When P-6m2 WC(10-11) on R-3m GeSb2Te4(0001) is calculated with r2SCAN+rVV10 (remark: this method failed a lab check: work of separation), the interface separation energy is 1.40 J/m².
We ran r2SCAN+rVV10 on PtSi (011) with a ZrC (100) overlayer and found that its interface separation energy is 2.63 J/m², its shortest film–substrate distance is 1.85 Å and its ΔΦ (film relative to the substrate) is -0.82 eV.